DFT results

Within a mean-field microkinetic model on RPBE//rev-vdW-DF2 (worse than guessing on published processes), thermal ALD of molybdenum films on Mo(321) from MoO2Cl2, with O2 as the second reactant (doses: 10 Pa for 2 s then 100 Pa for 10 s, with 5 s purges) (remark: this model missed its lab check; every site acts as a step edge in the model; saturation is unsure, as dense layers rebuild the surface; no growth of Mo, with solid Mo4O11 favoured; that may be false, as this functional puts deposition too far uphill) is found to have a net growth per cycle (GPC) of Mo at 100 °C of 0.00 atoms/nm², a net growth per cycle (GPC) of Mo at 200 °C of 0.00 atoms/nm², a net growth per cycle (GPC) of Mo at 300 °C of 0.00 atoms/nm² and a net growth per cycle (GPC) of Mo at 400 °C of 0.00 atoms/nm².
Within a mean-field microkinetic model on RPBE//rev-vdW-DF2 (worse than guessing on published processes), thermal-mode ALD of Mo3Si, step 1 Mo(PF3)6, step 2 SiCl4, step 3 H2, on the Si-terminated Mo3Si(110) growth surface (doses: 10 Pa for 2 s then 100 Pa for 10 s then 100 Pa for 10 s, with 5 s purges) (remark: this model missed its lab check; no growth of Mo3Si; that may be false, as this functional puts deposition too far uphill) is found to have a net growth per cycle (GPC) of Mo at 400 °C of 0.00 atoms/nm² and a net growth per cycle (GPC) of Si at 400 °C of 0.00 atoms/nm².
thermal ALD of MoSi2 on Si-terminated tetragonal MoSi2(112) from MoOCl4, then Si3H8 (doses: 10 Pa for 2 s then 100 Pa for 10 s, with 5 s purges) was studied in a mean-field microkinetic model on rev-vdW-DF2 (worse than guessing on published processes) (remark: this model missed its lab check; some by-products' volatility is assumed; saturation is unsure, as dense layers rebuild the surface; no growth of MoSi2, with solid SiO2 favoured; that may be false, as this functional puts deposition too far uphill), where its net growth per cycle (GPC) of Mo at 300 °C equals 0.00 atoms/nm², its net growth per cycle (GPC) of Si at 300 °C equals 0.00 atoms/nm², its net growth per cycle (GPC) of Mo at 400 °C equals 0.00 atoms/nm² and its net growth per cycle (GPC) of Si at 400 °C equals 0.00 atoms/nm².